{"formula": "Cs2Mg2Au2SeS3", "sg": "No. 8", "xc": "PBE0", "remark": "doubtful: it includes the strain energy of another functional's geometry", "energy of mixing from CsMgAuS2 and CsMgAuSe2 in the Cmme structure [meV/atom]": 1.441}